DFT results

formula	symmetry	system	theory	remark	surface energy per unit area [J m-2]
YSeO3F(001)	P2_1/c	film thickness 10.6 Å	SevenNet-0+D3(BJ) (machine-learned potential)	-	0.64
Hf4MoPd3(110)	P4/mmm	film thickness 4.6 Å	PET-OMAD-S (machine-learned potential)	-	1.67
Ga4BP5(11-20)	R3m	film thickness 3.7 Å	HSE06	-	0.52
Ra2AsI(11-20)	R-3m	film thickness 7.4 Å	r2SCAN	-	0.55
Sb5Se8	F-43m	(001) surface, 5.8 Å film	PBEsol	-	0.13
ZrCrB(001)	P4/nmm	film thickness 20.1 Å	PBEsol	-	1.90
Au2Ag	Cmcm	(100) surface, 4.1 Å film	EAM (force field)	-	1.01
TiNbAlN(11-20)	P-6m2	film thickness 7.5 Å	r2SCAN+SOC	-	2.34
Si2C(110)	I4_1/amd	film thickness 5.7 Å	BLYP	doubtful: it includes the strain energy of another functional's geometry	1.73
Fe3Ir8	C2/m	(100) surface, 4.1 Å film	PET-OMat-S (machine-learned potential)	-	2.87
HfMn6Sn6	P6/mmm	(10-11) surface, 12.2 Å film	PET-OMat-S (machine-learned potential)	-	1.01
Y5PtS4(100)	I4/mmm	film thickness 5.9 Å	PBEsol	-	1.24
Y2Rh2Zn(010)	Immm	film thickness 5.8 Å	HSE06	doubtful: it includes the strain energy of another functional's geometry	1.42
BaIr2Sn2(010)	Fddd	film thickness 8.6 Å	r2SCAN	-	1.06
rutile IrO2(100)	-	film thickness 11.2 Å	PBEsol	-	2.24
ScSeS(001)	C2/m	film thickness 20.2 Å	PET-MAD-S 1.6 (machine-learned potential)	-	0.40
Ir3Co(11-20)	P-6m2	film thickness 6.7 Å	HSE06	doubtful: it includes the strain energy of another functional's geometry	2.71
CuZnAs(110)	F-43m	film thickness 8.1 Å	PBEsol	-	0.85
PdZn5(110)	Amm2	film thickness 5.8 Å	PET-OMat-S (machine-learned potential)	-	0.90
ordered Ga2Se1.5Te1.5(010)	Cm	film thickness 8.1 Å	rMS-RPBEl	doubtful: it includes the strain energy of another functional's geometry	0.17
WFePt2(100)	I4/mmm	film thickness 5.7 Å	EAM (force field)	-	2.45
CoCu2Al4(001)	C2/m	film thickness 8.0 Å	BEEF-vdW	doubtful: it includes the strain energy of another functional's geometry	1.11
Ti5NiGa4(110)	P4/mmm	film thickness 7.8 Å	r2SCAN	-	1.68
NaBeSb(11-20)	P6_3/mmc	film thickness 4.1 Å	HSE06	-	0.66